Computed values

Si–Ge oxidation reaction between HO2⁻ and the SiH(GeH3)(OH)–GeH3 molecular cluster model of SiGe in aqueous solution, stepwise oxidative pathway, 1 M etchant, 3 added explicit waters
functional: ωB97M-V/SMD//B3LYP-D4
remark: this method missed its lab check; the change with temperature is unreliable; ωB97M-V's barriers for Ge and SiGe are far above those from measured etch rates
Gibbs free energy barrier at 80 °C (largest rise from the reactants or any preceding minimum): 34.1 kJ/mol
decadic logarithm of the Eyring–Polanyi rate per bond in s⁻¹ at 80 °C with etchant at 1 mol dm⁻³: 7.8